{"formula": "In₃GaAs₂NSb", "sg": "Cm", "xc": "SevenNet-0 (machine-learned potential)", "remark": "doubtful: the cell and its end members may not have kept one structure", "energy of mixing from In3GaAs3Sb and In3GaN3Sb in the Cm structure [meV/atom]": 116.6}